compound  symmetry  system  theory  result
tetragonal Ti₂N (titanium nitride)  P4₂/mnm, tetragonal  tungsten hopping between interstitial positions  r²SCAN  transition-state tungsten magnetic moment 0.0 Bohr magnetons; relaxation volume at the saddle point 13.3 Å³; shortest W-N interatomic distance at the saddle point 2.08 Å; shortest W-Ti interatomic distance at the saddle point 2.33 Å
cubic Cu  Fm3̄m, cubic  solute W on the (111) surface, (557) vicinal, no reconstruction, ⟨110⟩/{100} steps, terrace width 12.4 Å, W terrace adatom (hcp hollow), W–W separation 7.6 Å along the step direction  GGA-PBEsol  μ(W) 2.4 Bohr magnetons